We ran r²SCAN on Mg3Pt12Al (P4/mmm) and found that its nearest neighbours (Pt–Al) is 2.73 Å, its nearest neighbours (Pt–Pt) is 2.73 Å and its nearest neighbours (Mg–Pt) is 2.77 Å.